Computed values

amorphous Ta94Al6 oxide | r²SCAN+rVV10 (remark: a learned potential made the glass) | specific heat capacity in the harmonic approximation at 100 K 0.130 J/(g K) | specific heat capacity in the harmonic approximation at 150 K 0.190 J/(g K) | specific heat capacity in the harmonic approximation at 200 K 0.237 J/(g K) | specific heat capacity in the harmonic approximation at 250 K 0.272 J/(g K) | specific heat capacity in the harmonic approximation at 300 K 0.299 J/(g K) | specific heat capacity in the harmonic approximation at 400 K 0.335 J/(g K)
a-Hf0.71La0.23Al0.06O1.01N0.57 | r²SCAN+rVV10 (remark: a learned potential made the glass) | specific heat capacity in the harmonic approximation at 500 K 0.313 J/(g K) | specific heat capacity in the harmonic approximation at 600 K 0.323 J/(g K)
a-TiO2-SiO2 (molar ratio 91:9) | r²SCAN+rVV10 (remark: a learned potential made the glass) | specific heat capacity in the harmonic approximation at 500 K 0.832 J/(g K) | specific heat capacity in the harmonic approximation at 600 K 0.866 J/(g K)
amorphous W68Zr32 | DFT-r2SCAN (remark: a learned potential made the glass) | specific heat capacity in the harmonic approximation at 100 K 0.117 J/(g K) | specific heat capacity in the harmonic approximation at 150 K 0.139 J/(g K) | specific heat capacity in the harmonic approximation at 200 K 0.148 J/(g K) | specific heat capacity in the harmonic approximation at 250 K 0.153 J/(g K) | specific heat capacity in the harmonic approximation at 300 K 0.155 J/(g K) | specific heat capacity in the harmonic approximation at 400 K 0.158 J/(g K)
Fe67Ta5Si12B16 amorphous alloy (at.%) | DFT-r2SCAN (remark: a learned potential made the glass) | specific heat capacity in the harmonic approximation at 100 K 0.212 J/(g K) | specific heat capacity in the harmonic approximation at 150 K 0.302 J/(g K) | specific heat capacity in the harmonic approximation at 200 K 0.357 J/(g K) | specific heat capacity in the harmonic approximation at 250 K 0.391 J/(g K) | specific heat capacity in the harmonic approximation at 300 K 0.414 J/(g K) | specific heat capacity in the harmonic approximation at 400 K 0.440 J/(g K)
amorphous Si36H27B21N16 at 2.413 g/cm³ | r²SCAN+rVV10 (remark: a learned potential made the glass) | specific heat capacity in the harmonic approximation at 500 K 1.19 J/(g K) | specific heat capacity in the harmonic approximation at 600 K 1.29 J/(g K)
a-SiO2–Y2O3 (76.5 mol% SiO2, 23.5 mol% Y2O3) | r²SCAN+rVV10 (remark: a learned potential made the glass) | specific heat capacity in the harmonic approximation at 500 K 0.722 J/(g K) | specific heat capacity in the harmonic approximation at 600 K 0.760 J/(g K)
a-Si0.79Al0.21O1.55N0.23 | r²SCAN+rVV10 (remark: a learned potential made the glass; the cells have voids) | specific heat capacity in the harmonic approximation at 500 K 0.976 J/(g K) | specific heat capacity in the harmonic approximation at 600 K 1.04 J/(g K)
a-Ta2O5–Al2O3–GeO2 (41.5 mol% Ta2O5, 21.1 mol% Al2O3, 37.4 mol% GeO2) | r²SCAN+rVV10 (remark: a learned potential made the glass) | specific heat capacity in the harmonic approximation at 100 K 0.152 J/(g K) | specific heat capacity in the harmonic approximation at 150 K 0.226 J/(g K) | specific heat capacity in the harmonic approximation at 200 K 0.286 J/(g K) | specific heat capacity in the harmonic approximation at 250 K 0.332 J/(g K) | specific heat capacity in the harmonic approximation at 300 K 0.368 J/(g K) | specific heat capacity in the harmonic approximation at 400 K 0.417 J/(g K)
amorphous Ta52Ge26Ti22 oxide | r²SCAN+rVV10 (remark: a learned potential made the glass) | specific heat capacity in the harmonic approximation at 100 K 0.155 J/(g K) | specific heat capacity in the harmonic approximation at 150 K 0.230 J/(g K) | specific heat capacity in the harmonic approximation at 200 K 0.289 J/(g K) | specific heat capacity in the harmonic approximation at 250 K 0.335 J/(g K) | specific heat capacity in the harmonic approximation at 300 K 0.369 J/(g K) | specific heat capacity in the harmonic approximation at 400 K 0.416 J/(g K)
Fe50Ta50 amorphous alloy | DFT-r2SCAN (remark: a learned potential made the glass) | specific heat capacity in the harmonic approximation at 500 K 0.206 J/(g K) | specific heat capacity in the harmonic approximation at 600 K 0.208 J/(g K)
a-B42H7N21Si30 (2.657 g/cc) | r²SCAN+rVV10 (remark: a learned potential made the glass) | specific heat capacity in the harmonic approximation at 100 K 0.206 J/(g K) | specific heat capacity in the harmonic approximation at 150 K 0.390 J/(g K) | specific heat capacity in the harmonic approximation at 200 K 0.565 J/(g K) | specific heat capacity in the harmonic approximation at 250 K 0.720 J/(g K) | specific heat capacity in the harmonic approximation at 300 K 0.852 J/(g K) | specific heat capacity in the harmonic approximation at 400 K 1.05 J/(g K)
amorphous Co74B19C7 | DFT-r2SCAN (remark: a learned potential made the glass) | specific heat capacity in the harmonic approximation at 500 K 0.501 J/(g K) | specific heat capacity in the harmonic approximation at 600 K 0.512 J/(g K)
a-B55N21Si24 (2.446 g/cc) | r²SCAN+rVV10 (remark: a learned potential made the glass; the alloy has partly unmixed) | specific heat capacity in the harmonic approximation at 100 K 0.221 J/(g K) | specific heat capacity in the harmonic approximation at 150 K 0.418 J/(g K) | specific heat capacity in the harmonic approximation at 200 K 0.603 J/(g K) | specific heat capacity in the harmonic approximation at 250 K 0.765 J/(g K) | specific heat capacity in the harmonic approximation at 300 K 0.900 J/(g K) | specific heat capacity in the harmonic approximation at 400 K 1.10 J/(g K)
a-Ta2O5–SiO2–Al2O3–TiO2 (38.1 mol% Ta2O5, 28.4 mol% SiO2, 11.2 mol% Al2O3, 22.4 mol% TiO2) | r²SCAN+rVV10 (remark: a learned potential made the glass) | specific heat capacity in the harmonic approximation at 500 K 0.471 J/(g K) | specific heat capacity in the harmonic approximation at 600 K 0.492 J/(g K)
a-B10C76H14 (1.926 g/cc) | r²SCAN+rVV10 (remark: a learned potential made the glass) | specific heat capacity in the harmonic approximation at 100 K 0.173 J/(g K) | specific heat capacity in the harmonic approximation at 150 K 0.334 J/(g K) | specific heat capacity in the harmonic approximation at 200 K 0.511 J/(g K) | specific heat capacity in the harmonic approximation at 250 K 0.691 J/(g K) | specific heat capacity in the harmonic approximation at 300 K 0.864 J/(g K) | specific heat capacity in the harmonic approximation at 400 K 1.17 J/(g K)
Fe75Zr5B20 amorphous alloy (at.%) | DFT-r2SCAN (remark: a learned potential made the glass) | specific heat capacity in the harmonic approximation at 500 K 0.484 J/(g K) | specific heat capacity in the harmonic approximation at 600 K 0.492 J/(g K)
a-C21H35Si44 (1.864 g/cc) | r²SCAN+rVV10 (remark: a learned potential made the glass; the alloy has partly unmixed) | specific heat capacity in the harmonic approximation at 100 K 0.296 J/(g K) | specific heat capacity in the harmonic approximation at 150 K 0.479 J/(g K) | specific heat capacity in the harmonic approximation at 200 K 0.641 J/(g K) | specific heat capacity in the harmonic approximation at 250 K 0.779 J/(g K) | specific heat capacity in the harmonic approximation at 300 K 0.892 J/(g K) | specific heat capacity in the harmonic approximation at 400 K 1.06 J/(g K)
a-La2O3–Ta2O5 (50 mol% La2O3, 50 mol% Ta2O5) | r²SCAN+rVV10 (remark: a learned potential made the glass) | specific heat capacity in the harmonic approximation at 500 K 0.352 J/(g K) | specific heat capacity in the harmonic approximation at 600 K 0.362 J/(g K)
amorphous Ge44Sb21S23Se12 | r²SCAN+rVV10 (remark: a learned potential made the glass) | specific heat capacity in the harmonic approximation at 500 K 0.327 J/(g K) | specific heat capacity in the harmonic approximation at 600 K 0.330 J/(g K)
amorphous W51B36Zr13 | DFT-r2SCAN (remark: a learned potential made the glass) | specific heat capacity in the harmonic approximation at 100 K 0.106 J/(g K) | specific heat capacity in the harmonic approximation at 150 K 0.138 J/(g K) | specific heat capacity in the harmonic approximation at 200 K 0.159 J/(g K) | specific heat capacity in the harmonic approximation at 250 K 0.175 J/(g K) | specific heat capacity in the harmonic approximation at 300 K 0.187 J/(g K) | specific heat capacity in the harmonic approximation at 400 K 0.201 J/(g K)
a-HfO2-TiO2 (molar ratio 73:27) | r²SCAN+rVV10 (remark: a learned potential made the glass) | specific heat capacity in the harmonic approximation at 100 K 0.128 J/(g K) | specific heat capacity in the harmonic approximation at 150 K 0.195 J/(g K) | specific heat capacity in the harmonic approximation at 200 K 0.249 J/(g K) | specific heat capacity in the harmonic approximation at 250 K 0.289 J/(g K) | specific heat capacity in the harmonic approximation at 300 K 0.319 J/(g K) | specific heat capacity in the harmonic approximation at 400 K 0.358 J/(g K)
Co67Hf20Nb13 amorphous alloy (at.%) | DFT-r2SCAN (remark: a learned potential made the glass) | specific heat capacity in the harmonic approximation at 500 K 0.280 J/(g K) | specific heat capacity in the harmonic approximation at 600 K 0.281 J/(g K)
amorphous Zr67Y26Si7 oxynitride with 36% N | r²SCAN+rVV10 (remark: a learned potential made the glass) | specific heat capacity in the harmonic approximation at 500 K 0.521 J/(g K) | specific heat capacity in the harmonic approximation at 600 K 0.538 J/(g K)